Calculated properties

C2Cl4N3P (Cmcm, No. 63)
functional: r²SCAN+D3(BJ)
average volume per atom: 19.3 Å^3/atom

Y3RhZn2 (P4/mmm, No. 123)
functional: MACE-MPA-0 (machine-learned potential)
E_form: -0.54 eV/atom

VTi5C6 (C2/m, No. 12), (100) plane strained biaxially by -0.75%
functional: TM
DOS within ~0.4 eV of EF: 0.251 states/eV per atom

Ru2BC3 (Fmm2, No. 42)
functional: r2SCAN
DOS within ~0.4 eV of EF: 0.518 states/eV per atom
shear modulus (VRH average): 123.5 GPa
aggregate Young's modulus Y (VRH): 316.0 GPa
Hill-averaged Poisson ratio: 0.279
longitudinal sound speed in the polycrystalline material: 7.252 km s⁻¹
polycrystalline transverse sound velocity: 4.012 km s⁻¹

γ-molybdenum monocarbide, ε = +2% along [1-100], all other strain components zero
functional: HSE06
DOS within ~0.2 eV of EF: 0.161 states/eV per atom
Fermi-surface average of vF: 6.162 10⁵ m/s

Cu4Rh (I4/m, No. 87)
functional: vdW-DF-cx
remark: doubtful: it includes the strain energy of another functional's geometry
E_form: 0.05 eV/atom

PbHg3S2Se2 (Fmm2, No. 42)
functional: HSE06
average volume per atom: 29.9 Å^3/atom

PdSn3Bi3 (I4mm, No. 107)
functional: HSE06
E_form: 0.00 eV/atom